Computed values

## AgInSn (R3m)
MACE-MPA-0 (machine-learned potential) results
G_H: 6.93 GPa
aggregate Young's modulus Y (VRH): 19.84 GPa
single-crystal elastic constant C11: 53.50 GPa
single-crystal elastic constant C12: 41.26 GPa
single-crystal elastic constant C13: 44.26 GPa
single-crystal elastic constant C33: 73.95 GPa

## CdC₂N₂S₂ (C2/c)
PET-MAD-S 1.6 (machine-learned potential) results
G_H: 6.29 GPa
aggregate Young's modulus Y (VRH): 16.33 GPa
Voigt-Reuss-Hill Poisson ratio ν_VRH: 0.297
longitudinal wave velocity of the polycrystalline aggregate: 2.771 km/s
transverse sound velocity v_t of the polycrystalline aggregate: 1.489 km/s
Debye temperature (elastic): 185.2 K

## Rb₂ThPbS₄ (P2/m)
MACE-MPA-0 (machine-learned potential) results
G_H: 18.48 GPa
aggregate Young's modulus Y (VRH): 46.76 GPa
Voigt-Reuss-Hill Poisson ratio ν_VRH: 0.265

## Zr2TiVC4 (R3m)
PET-MAD-S 1.6 (machine-learned potential) results
G_H: 166.7 GPa
aggregate Young's modulus Y (VRH): 402.5 GPa
single-crystal elastic constant C11: 450.4 GPa
single-crystal elastic constant C12: 128.7 GPa
single-crystal elastic constant C13: 119.5 GPa
single-crystal elastic constant C33: 426.2 GPa

## Co2PdAu5Ni6 (C2)
EAM (force field) results
G_H: 34.96 GPa
aggregate Young's modulus Y (VRH): 97.13 GPa
highest Γ-point phonon frequency of the simulation cell: 244.0 1/cm
energy relative to the composition-weighted average of CoPd₃Ni₃ and CoAu₃Ni₃ in their Imm2 forms: -9.350 meV/atom
Voigt-Reuss-Hill Poisson ratio ν_VRH: 0.389
longitudinal wave velocity of the polycrystalline aggregate: 3.752 km/s

## K3NbO2SeS (Cm)
hybrid DFT (HSE06) results
G_H: 8.63 GPa
aggregate Young's modulus Y (VRH): 21.73 GPa
Voigt-Reuss-Hill Poisson ratio ν_VRH: 0.259
longitudinal wave velocity of the polycrystalline aggregate: 3.243 km/s
transverse sound velocity v_t of the polycrystalline aggregate: 1.850 km/s
Debye temperature (elastic): 199.1 K

## SnPtO₄ (Cmmm)
MACE-MPA-0 (machine-learned potential) results
G_H: 71.98 GPa
aggregate Young's modulus Y (VRH): 189.8 GPa
Voigt-Reuss-Hill Poisson ratio ν_VRH: 0.318
longitudinal wave velocity of the polycrystalline aggregate: 5.578 km/s
transverse sound velocity v_t of the polycrystalline aggregate: 2.880 km/s
Debye temperature (elastic): 418.8 K

## Sr₂Au₂Bi (Cmmm)
PET-OMat-S (machine-learned potential) results
G_H: 18.67 GPa
aggregate Young's modulus Y (VRH): 48.39 GPa
Voigt-Reuss-Hill Poisson ratio ν_VRH: 0.296
longitudinal wave velocity of the polycrystalline aggregate: 2.701 km/s
transverse sound velocity v_t of the polycrystalline aggregate: 1.454 km/s
Debye temperature (elastic): 156.8 K